First-principles data

formula, symmetry, case, functional, remark, result, experiment
NaSnAs, "P63mc, No. 186", -, DFT (r2SCAN), -, ΔE_f -0.38 eV atom⁻¹, -
Cs2Cu4ClF11, C2, -, a study of an altermagnet's splitting in HSE06 (with r2SCAN's k-mesh correction), from a coarse k-mesh, average altermagnetic spin splitting (HSE06) 0.263 eV, -
KAgIn2Te4, I-4, -, r2SCAN+rVV10, -, calculated E_gap 0.37 eV, -
La2Te, "I4/mmm, No. 139", -, r2SCAN+rVV10, -, V/N 31.8 A^3/atom, -
BaSrZr2O6, Fm-3m, -, DFT (r2SCAN), -, ΔE_f -3.56 eV atom⁻¹, -
(C4H6O2)(Cl2), P-1, -, r2SCAN+D4, -, calculated minimum vertical gap between the valence and conduction bands 3.02 eV, -
MnPdF4, "Pmn21, No. 31", -, r2SCAN+U, -, largest atomic magnetic moment 4.20 Bohr magnetons; μ_0M_s 0.00 T; magnetic energy difference ΔE = E_other − E_FM (lowest-energy other order) -81 meV per magnetic atom, -
wurtzite LiF, -, -, DD-r2SCANH, -, calculated E_gap 14.42 eV, "LiF (NaCl structure, Fm-3m): band gap 13.6 eV"
CaCl2, "P42/nmc, No. 137", -, DD-r2SCANH, -, calculated E_gap 8.02 eV, "CaCl2 (Pnnm): band gap 10.5 eV (single crystal, XPS and quantum yield)"
Ba3Mn2O8, "R-3m, No. 166", -, r2SCAN+U, -, ρ_calc 5.33 g/cm^3; energy relative to competing phases 0 meV atom⁻¹, density 5.25 g/cm³
SrMg2Ge2, "I4/mmm, No. 139", -, DFT (r2SCAN), -, net spin moment 0.00 μ_B/atom, -
SrHfSiO5, C2/c, -, DFT (r2SCAN), -, V/N 13.4 A^3/atom, -
MgCdB2O5, "Pc, No. 7", -, DFT (r2SCAN), -, calculated E_gap 3.40 eV, -
CoCl2, "P42/nmc, No. 137", -, r2SCAN+U, -, largest atomic magnetic moment 2.58 Bohr magnetons; μ_0M_s 0.00 T; magnetic energy difference ΔE = E_other − E_FM (lowest-energy other order) -25 meV per magnetic atom, "CoCl2 (rhombohedral, R-3m): ordered moment 3.1 μB (for Co, neutron diffraction)"
CrAl8, R-3, -, DFT (r2SCAN), -, V/N 15.5 A^3/atom, -
Sr2Fe2O5, "Cmmm, No. 65", transition: Néel, r2SCAN+U fit to orders, -, Curie–Weiss temperature Θ_CW from exchange parameters fitted to magnetic orderings -1338 K; spin-wave bandwidth (total-energy mapping method) 123 meV; spin-wave velocity (total-energy mapping) 41.3 km s⁻¹, -
AgCuMnTe2, "Cc, No. 9", -, DFT (r2SCAN), -, ρ_calc 6.02 g/cm^3; energy relative to competing phases 67 meV atom⁻¹; cohesive energy per atom 3.13 eV atom⁻¹, -
KHgSb, "P63/mmc, No. 194", -, DFT (r2SCAN), -, net spin moment 0.00 μ_B/atom, -
beta-Mg2P2O7, "C2/m, No. 12", -, DFT (r2SCAN), -, ρ_calc 3.15 g/cm^3; energy relative to competing phases -20 meV atom⁻¹; cohesive energy per atom 5.50 eV atom⁻¹, "Mg2P2O7 (monoclinic, P21/c): density 3.06 g/cm³"
UPtIn, P-62m, -, DFT (r2SCAN), -, ρ_calc 13.62 g/cm^3; energy relative to competing phases -41 meV atom⁻¹; cohesive energy per atom 5.26 eV atom⁻¹; electronic DOS g(E_F) 1.01 per eV per atom, -
Ir2As, "Fm-3m, No. 225", -, DFT (r2SCAN), -, ρ_calc 16.24 g/cm^3; energy relative to competing phases 235 meV atom⁻¹; cohesive energy per atom 5.75 eV atom⁻¹; electronic DOS g(E_F) 0.27 per eV per atom, -
Ni7O8, "P4/mmm, No. 123", -, r2SCAN+U, -, largest atomic magnetic moment 1.69 Bohr magnetons; μ_0M_s 0.00 T; Fermi-level spin polarization magnitude 0.0 %; magnetic energy difference ΔE = E_other − E_FM (lowest-energy other order) -61 meV per magnetic atom, -
SrCaGe, Pnma, temperature: 900, a constant relaxation time in r2SCAN with spin-orbit coupling, -, undoped Seebeck coefficient at 900 K -310 μV K⁻¹, -
ZnAlPSe, "Pmc21, No. 26", -, DFT (r2SCAN), -, ρ_calc 3.83 g/cm^3; energy relative to competing phases 46 meV atom⁻¹; cohesive energy per atom 3.50 eV atom⁻¹, -